{"formula": "PbSb2O6-type SrSb2O6", "sg": "P-31m, trigonal", "xc": "PBE", "static dielectric constant κ": 9}
{"formula": "α-BeO", "case": "+3% uniaxial strain along [0001]", "experiment": "unstrained BeO (P63mc): static permittivity 6.5 (298 K)", "xc": "PBEsol", "static dielectric constant κ": 7}
{"formula": "wurtzite GaP", "case": "-2.4% uniaxial strain along [0001], other dimensions held", "experiment": "unstrained GaP (zincblende, F-43m): static permittivity 11.1 (298 K)", "xc": "PBEsol", "remark": "doubtful", "static dielectric constant κ": 12}
{"formula": "w-BN", "sg": "P63mc", "case": "+3% biaxial strain in the (0001) plane, other dimensions held", "experiment": "unstrained BN (cubic): static permittivity 7.1 (polycrystal, 298 K, hot-pressed compact of crystallites, infrared reflectivity oscillator analysis)", "xc": "PBE", "static dielectric constant κ": 7}
{"formula": "Li3Bi", "sg": "P6_3/mmc, hexagonal", "case": "-1.6% uniaxial strain along [0001]", "xc": "PBE", "remark": "doubtful", "static dielectric constant κ": 14}
{"formula": "NaCl-type CsCl", "experiment": "CsCl (Pm-3m): static permittivity 7.2 (table mostly at 300 K)", "xc": "LDA", "static dielectric constant κ": 5}
{"formula": "SnSi4C5", "sg": "I-4m2, tetragonal", "xc": "r2SCAN", "static dielectric constant κ": 11}
{"formula": "KHF2", "sg": "I4/mcm, tetragonal", "case": "+1.5% uniaxial strain along [100]", "xc": "LDA", "static dielectric constant κ": 5}
{"formula": "CsKO", "sg": "F-43m, cubic", "case": "+1.6% biaxial strain in the (111) plane, other dimensions held", "xc": "LDA", "static dielectric constant κ": 12}
{"formula": "wurtzite AlSb", "sg": "P63mc", "case": "+1.5% shear strain between [1-100] and [0001]", "experiment": "unstrained AlSb (F-43m): static permittivity 11 (300 K)", "xc": "PBEsol", "remark": "doubtful", "static dielectric constant κ": 13}
{"formula": "anatase TiO2", "case": "+3% shear strain between [110] and [001]", "experiment": "unstrained TiO2 (anatase, I41/amd): static permittivity 31", "xc": "PBEsol", "remark": "doubtful: the differences between the cells may be largely numerical noise or rounding", "static dielectric constant κ": 49}
{"formula": "ScGaO3", "sg": "Cm, monoclinic", "case": "on the lattice of ScAlO3", "xc": "PBEsol", "static dielectric constant κ": 17}